{"formula": "Cu2Sn3", "case": "(0001) film, about 13 Å thick, with In for the outermost Sn", "xc": "LDA", "remark": "doubtful", "density of states N(E) averaged over approximately E_F ± 0.2 eV [states/eV per atom]": 0.437}
{"formula": "CuP4", "case": "(010) film, about 7 Å thick, with As for the outermost P", "xc": "r²SCAN", "density of states N(E) averaged over approximately E_F ± 0.2 eV [states/eV per atom]": 0.365}
{"formula": "BaPdAgZn", "sg": "R3m", "case": "(11-20) surface, 4.5 Å film", "xc": "rev-vdW-DF2", "density of states N(E) averaged over approximately E_F ± 0.2 eV [states/eV per atom]": 0.471}
{"formula": "AuHfPt2", "sg": "P4/mmm", "xc": "LDA", "density of states N(E) averaged over approximately E_F ± 0.2 eV [states/eV per atom]": 0.275, "⟨v_F⟩ [10⁵ m/s]": 7.240}
{"formula": "B2Ru", "case": "(110) film, thickness t ≈ 7 Å", "xc": "r²SCAN", "density of states N(E) averaged over approximately E_F ± 0.2 eV [states/eV per atom]": 0.319}
{"formula": "Fe2Ge2Y(100) surface", "sg": "I4/mmm", "case": "7.9 Å thick", "xc": "r²SCAN", "density of states N(E) averaged over approximately E_F ± 0.2 eV [states/eV per atom]": 0.635, "spin polarisation in the vicinity of the Fermi level [%]": -12.16, "highest spin magnetic moment among all atomic sites [μ_B]": 2.473}
{"formula": "ScHfZn2", "case": "(110) film, about 9 Å thick, with Ag for the outermost Hf", "xc": "optB88-vdW", "density of states N(E) averaged over approximately E_F ± 0.2 eV [states/eV per atom]": 0.767}
{"formula": "Ge2LaNiRu", "sg": "I-4m2", "xc": "optB88-vdW", "density of states N(E) averaged over approximately E_F ± 0.2 eV [states/eV per atom]": 0.615}
{"formula": "AuPd4(001) surface", "sg": "Immm", "case": "6.9 Å thick", "xc": "PBEsol", "density of states N(E) averaged over approximately E_F ± 0.2 eV [states/eV per atom]": 1.979}
{"formula": "GaNi2Zr", "case": "(110) film, around 8 angstroms thick, outermost gallium swapped out for aluminum", "xc": "AM05", "density of states N(E) averaged over approximately E_F ± 0.2 eV [states/eV per atom]": 0.581}
{"formula": "MoNi2(001) surface", "sg": "I4/mmm", "case": "16.1 Å thick", "xc": "r2SCAN+rVV10", "density of states N(E) averaged over approximately E_F ± 0.2 eV [states/eV per atom]": 1.002}
{"formula": "Fe5Mn2(010) surface", "sg": "P-1", "case": "10.6 Å thick", "xc": "PBEsol", "density of states N(E) averaged over approximately E_F ± 0.2 eV [states/eV per atom]": 1.216, "spin polarisation in the vicinity of the Fermi level [%]": 29.66, "highest spin magnetic moment among all atomic sites [μ_B]": 3.261}